HSE06 predicts that a (110)-oriented film of Co1 Pd1 Ti1 Zr1 (about 8 Å thick, orientation given in the ordered crystal's axes, with nickel in place of the outermost cobalt) has a calculated E_gap of 0.0 eV.

DSH gives Al3 Ga1 S4 Se2 [Cm] a calculated E_gap of 4.4 eV.

r2SCAN gives a (10-10) slab of Ga2 Ru1 Y6 [P-62m] (6.7 Å thick film) a calculated E_gap of 0.0 eV.

HSE06 predicts that Ga1 In1 Sn1 Te3 [Fmm2] has a calculated E_gap of 0.0 eV.